{"compound": "AlBAs2", "space_group": "C2/m", "method": "vdW-DF-C09", "calculated energy gap [eV]": 0.00}
{"compound": "monoclinic WGeO₄", "space_group": "P2/c, monoclinic", "method": "revPBE", "calculated energy gap [eV]": 2.02}
{"compound": "trigonal MnCr₂Co", "space_group": "P3m1, trigonal", "method": "LDA (VWN)", "calculated energy gap [eV]": 0.00}
{"compound": "layered perovskite Sr₂RuO₄", "system": "+0.8% equibiaxial strain in (001)", "method": "DFT-PBE", "calculated energy gap [eV]": 0.00}